DFT results

Zr<sub>6</sub>SiSb<sub>2</sub> in P-62m / PET-OMAD-S (machine-learned potential) / lowest optical-branch frequency at the BZ center (negative for an imaginary mode) 85.51 1/cm
Fe<sub>2</sub>Mn<sub>3</sub>Pd<sub>4</sub> in C2/m / PET-OMat-S (machine-learned potential) (remark: not the ground state) / lowest optical-branch frequency at the BZ center (negative for an imaginary mode) 63.42 1/cm
TaCrIrNi in Pmmm / PET-OMat-S (machine-learned potential) / lowest optical-branch frequency at the BZ center (negative for an imaginary mode) 123.0 1/cm
ZrRuOsAl in F-43m / PBEsol / lowest optical-branch frequency at the BZ center (negative for an imaginary mode) 156.4 1/cm
Zr<sub>2</sub>PdMn<sub>3</sub>Al<sub>2</sub> in P3m1 / MACE-MPA-0 (machine-learned potential) / lowest optical-branch frequency at the BZ center (negative for an imaginary mode) 86.41 1/cm
Ba<sub>2</sub>Mo<sub>2</sub>PO<sub>5</sub> in P4/mmm / HSE06 / lowest optical-branch frequency at the BZ center (negative for an imaginary mode) -36.27 1/cm
CuRuSi<sub>2</sub> in P4/mmm / PET-OMat-S (machine-learned potential) / lowest optical-branch frequency at the BZ center (negative for an imaginary mode) 17.77 1/cm
Pd<sub>2</sub>Ni<sub>2</sub>In<sub>2</sub>BiSb in Pm / PET-OMat-S (machine-learned potential) / lowest optical-branch frequency at the BZ center (negative for an imaginary mode) 42.80 1/cm